When tetragonal CaZn2AlSi (space group I-4m2, No. 119) is calculated with DFT-HSE06, the lowest optical-branch frequency at the BZ center (negative for an imaginary mode) is 100.4 cm⁻¹.

We ran r2SCAN+SOC on monoclinic Ta2TiN3 (space group Cm, No. 8) and found that its volume is 10.4 Å³/atom.